We ran ωB97X-D3(BJ) on a ligand-transfer intermediate in the gas-phase reaction TaBr5 + Al(CH3)3 → Ta(CH3)Br4 + Al(CH3)2Br (on the singlet surface, new bonds made with the old ones still present) and found that its r(Ta–Br) of the scissile bond is 2.67 Å, its MBO of the Ta–Br bond that breaks in the reaction is 0.63, its r(Al–C) of the scissile bond is 2.13 Å, its MBO of the Al–C bond that breaks in the reaction is 0.51, its tantalum–carbon distance for the bond that the reaction forms is 2.35 Å and its Mayer bond order of the Ta–C bond formed in the reaction is 0.69.
When TaBr5 + AlI3 → TaBr4I + AlBrI2 (gas-phase ligand exchange) is calculated with ωB97X-D3(BJ), the bond length r(Ta–Br) (reactant 1, reacting bond) is 2.46 Å, the Mayer bond index for the Ta-Br bond that reacts in the first reactant is 1.15, the Hirshfeld charge of Ta in the first reactant is 0.48 e, the length of the reacting Al–I bond in the second reactant is 2.43 Å, the Mayer bond order of the reacting Al-I bond in the second reactant is 1.29 and the aluminum partial charge in reactant 2 (Hirshfeld scheme) is 0.35 e.
When the gas-phase abstraction reaction of TaBr5 with CH3 to give TaBr4 and CH3Br is calculated with ωB97X-D3(BJ), the bond length r(Ta–Br) (reactant 1, reacting bond) is 2.46 Å, the Mayer bond index for the Ta-Br bond that reacts in the first reactant is 1.15 and the Hirshfeld charge of Ta in the first reactant is 0.48 e.